At the HSE06 level, BaTa$_{2}$Se$_{6}$ (P$\bar{3}$1m) shows a frequency of the lowest Γ-point optical mode (negative values denote imaginary frequencies) of -56.78 cm⁻¹.

At the GAM level, stannite-type Cu$_{2}$ZnSnSe$_{4}$ shows a frequency of the lowest Γ-point optical mode (negative values denote imaginary frequencies) of 52.45 cm⁻¹.

According to HSE06, RbBrF2 (R-3m) (-1.5% biaxial strain in the (0001) plane) has a frequency of the lowest Γ-point optical mode (negative values denote imaginary frequencies) of 71.60 cm⁻¹.

According to HSE06, NiSi (Pmmn) (applied [001]–[010] shear of +1.12%) has a frequency of the lowest Γ-point optical mode (negative values denote imaginary frequencies) of 188.0 cm⁻¹.

According to PBEsol, ScZrRh2 (Fm-3m) has a frequency of the lowest Γ-point optical mode (negative values denote imaginary frequencies) of 124.0 cm⁻¹.

According to PET-MAD-S 1.6 (machine-learned potential), Ca$_{2}$Al$_{2}$In (Immm) has a frequency of the lowest Γ-point optical mode (negative values denote imaginary frequencies) of 65.91 cm⁻¹.

At the r2SCAN level, FrCdCl3 (Pm-3m) (+0.75% shear strain between [110] and [001]) shows a frequency of the lowest Γ-point optical mode (negative values denote imaginary frequencies) of 49.46 cm⁻¹, an average high-frequency dielectric constant of 3.280 and a n$_{avg}$ (long-wavelength limit, mean over directions) of 1.811.

According to LDA, Al$_{3}$P$_{2}$Sb (I$\bar{4}$m2) (in the Al$_{3}$P$_{2}$As lattice) has a frequency of the lowest Γ-point optical mode (negative values denote imaginary frequencies) of 66.92 cm⁻¹.

At the r2SCAN level, CuZnScSe$_{3}$ (Cm) (in the CuZnGaSe$_{3}$ lattice) shows a frequency of the lowest Γ-point optical mode (negative values denote imaginary frequencies) of 25.42 cm⁻¹.

According to BEEF-vdW, NaKZnS$_{2}$ (P3m1) has a frequency of the lowest Γ-point optical mode (negative values denote imaginary frequencies) of -122.2 cm⁻¹.

At the PET-MAD-S 1.6 (machine-learned potential) level, InAl5P4Bi2 (P3m1) shows a frequency of the lowest Γ-point optical mode (negative values denote imaginary frequencies) of 22.30 cm⁻¹.

According to MACE-MPA-0+D3(BJ) (machine-learned potential), InGaS$_{3}$ (Cmc2$_{1}$) has a frequency of the lowest Γ-point optical mode (negative values denote imaginary frequencies) of 45.38 cm⁻¹.

At the PBEsol level, SnAu$_{2}$InSb$_{2}$ (P$\bar{4}$m2) shows a frequency of the lowest Γ-point optical mode (negative values denote imaginary frequencies) of 44.40 cm⁻¹.

According to r2SCAN, Ga$_{7}$P$_{5}$As$_{2}$ (R3m) has a frequency of the lowest Γ-point optical mode (negative values denote imaginary frequencies) of 42.85 cm⁻¹, an average high-frequency dielectric constant of 9.901 and a n$_{avg}$ (long-wavelength limit, mean over directions) of 3.147.

At the rVV10 level, SrBi2O4 (R-3m) shows a frequency of the lowest Γ-point optical mode (negative values denote imaginary frequencies) of 40.56 cm⁻¹.

According to PBEsol, SnTiGe2Te2 (P4mm, tetragonal) (+2.4% uniaxial strain along [001], other dimensions held) has a frequency of the lowest Γ-point optical mode (negative values denote imaginary frequencies) of 33.98 cm⁻¹.

At the PBEsol level, Cd$_{3}$Zn$_{3}$SeTe$_{5}$ (P3m1) (+3% [0001] uniaxial strain, lateral dimensions fixed) shows a frequency of the lowest Γ-point optical mode (negative values denote imaginary frequencies) of 21.37 cm⁻¹.

According to MACE-MPA-0 (machine-learned potential), Cu2PdZn3 (P4/mmm) has a frequency of the lowest Γ-point optical mode (negative values denote imaginary frequencies) of 91.17 cm⁻¹.

According to PBEsol, Ag$_{2}$HSeI (P2$_{1}$/m) has a frequency of the lowest Γ-point optical mode (negative values denote imaginary frequencies) of 19.14 cm⁻¹.

According to MEAM (force field), CoCu5 (P4/mmm) has a frequency of the lowest Γ-point optical mode (negative values denote imaginary frequencies) of 82.15 cm⁻¹.

At the PBEsol level, AuCoS$_{2}$ (P6$_{3}$/mmc) shows a frequency of the lowest Γ-point optical mode (negative values denote imaginary frequencies) of 42.64 cm⁻¹.

At the PBEsol level, Sr$_{2}$LuWO$_{6}$ (C2/m) (applied [100]–[010] shear of +6.75%) shows a frequency of the lowest Γ-point optical mode (negative values denote imaginary frequencies) of 60.08 cm⁻¹.

According to r2SCAN+D3(BJ), InSb$_{3}$SeTe$_{5}$ (Pm) has a frequency of the lowest Γ-point optical mode (negative values denote imaginary frequencies) of 40.38 cm⁻¹.

At the r2SCAN level, Y2Ni2Ga (Immm) (+1.5% biaxial strain in the (001) plane, other dimensions held) shows a frequency of the lowest Γ-point optical mode (negative values denote imaginary frequencies) of 120.9 cm⁻¹.

At the PBEsol level, Ba2SrMgS4 (P2/m) shows a frequency of the lowest Γ-point optical mode (negative values denote imaginary frequencies) of 46.00 cm⁻¹, an average high-frequency dielectric constant of 5.366 and a n$_{avg}$ (long-wavelength limit, mean over directions) of 2.316.

At the PBEsol level, SrAl2B2O7 (R32) shows a frequency of the lowest Γ-point optical mode (negative values denote imaginary frequencies) of 22.75 cm⁻¹, a lattice thermal conductivity at 300 K, averaged over x, y and z of 2.423 W/m-K, an in-plane (⊥ c) lattice thermal conductivity at 300 K of 2.642 W/m-K, a c-axis phonon thermal conductivity κ$_{ph}$ at T = 300 K of 1.986 W/m-K and an average κ$_{L}$ at 300 K (isotopically pure) of 2.423 W/m-K.

According to PBEsol, CdBr2 (Fm-3m) has a frequency of the lowest Γ-point optical mode (negative values denote imaginary frequencies) of 57.72 cm⁻¹.

According to HSE06, AlSb (P4$_{2}$/mnm) has a frequency of the lowest Γ-point optical mode (negative values denote imaginary frequencies) of 20.58 cm⁻¹.

At the PET-OMat-S (machine-learned potential) level, Ba3SrZn2S6 (Cm) shows a frequency of the lowest Γ-point optical mode (negative values denote imaginary frequencies) of -62.34 cm⁻¹.

According to PBEsol, NiB (Cmcm) (-4.5% [010] uniaxial strain, lateral dimensions fixed) has a frequency of the lowest Γ-point optical mode (negative values denote imaginary frequencies) of 234.5 cm⁻¹.

At the HSE06 level, La$_{2}$Sc$_{2}$Si$_{2}$N (I4/mmm) shows a frequency of the lowest Γ-point optical mode (negative values denote imaginary frequencies) of 97.76 cm⁻¹.

According to PET-MAD-S 1.6+D3(BJ) (machine-learned potential), corundum-type In$_{2}$S$_{3}$ (+1% (10$\bar{1}$0) biaxial strain) has a frequency of the lowest Γ-point optical mode (negative values denote imaginary frequencies) of 63.97 cm⁻¹.